Simulation summary

formula	system	method	remark	isotropic ³¹P hyperfine coupling constant [MHz]	³¹P anisotropic hyperfine coupling constant b (A∥ = a + 2b) [MHz]
3C-GaP	gallium-site vacancy paired with oxygen incorporated on the phosphorus sublattice (VGa–OP), charge 0, spin 1, about C3v symmetry, nucleus: P with 4 Ga at 2.36 to 2.37 Å, 3.91 Å from the atom with the most spin, mean of 3 alike	r2SCAN on HSE06 geometries	the isotropic part lacks core polarization	14.3	6.85
ZB InP	indium antisite on the phosphorus site (InP), charge +3, spin 1/2, about Cs symmetry, nucleus: P with 4 In at 2.56 to 2.60 Å, 3.31 Å from the atom with the most spin, mean of 2 alike	hybrid DFT (HSE06)	this charge is never the stable one; the isotropic part lacks core polarization	113	26.2